rev-vdW-DF2 gives CH3CHCHC adsorbed on Ru(0001) a q_Bader(ads) of -0.56 e, a work function shift on adsorption at 1 adsorbate per 1.02 nm² of -0.67 eV and an ω_max of the adsorbate (harmonic) of 3030 cm⁻¹.